Simulation summary

Formula & Symmetry & Theory & Calculated bandgap energy [eV] \\
\hline
Mg-Sc-Zn compound MgSc$_2$Zn & Fm$\bar{3}$m & MS-PBEl & 0.0 \\
strontium calcium oxide (Sr$_3$CaO$_4$) & Pm$\bar{3}$m & RS-DDH & 5.6 \\
HgZn$_4$Se$_4$Te & Imm2 & LDA & 0.4 \\
In2C3N6 & R-3c & CAM-B3LYP & 6.2 \\